formula  system  theory  remark  reactant adsorption energy (negative if bound) [eV]  ΔE (separated reactants → product) [eV]
α-cristobalite SiO2(101) with a surface F concentration of 4.9 × 10¹⁴ atoms/cm²  etch step (*O)3SiF + CF3(g) → (*O)2SiF(CF3) + *O• (CF3• breaking the Si-O back bond, from the Si side), in-plane cell area of 1.63 nm²  HSE06-D3(BJ)//r2SCAN+rVV10  not checked against measurements  -0.13  2.33